DFT results

Formula & Symmetry & Case & measured & Theory & Theoretical bandgap energy [eV] \\
\hline
Sn2GeSeTe2 & P-3m1 & -1.5% biaxial strain in the (10-10) plane, other dimensions held & - & DFT (PBE) & 0.00 \\
AlMn2As3 & P-6m2, hexagonal & under 9 GPa & - & DFT (PBEsol) & 0.00 \\
Cu6PtNi & Fm-3m, cubic & - & - & r2SCAN meta-GGA & 0.00 \\
Se & P3121 & +2% uniaxial strain along [0001], other dimensions held & unstrained Se (hexagonal, P3121): band gap 1.77 eV & r²SCAN+D3(BJ) & 0.48 \\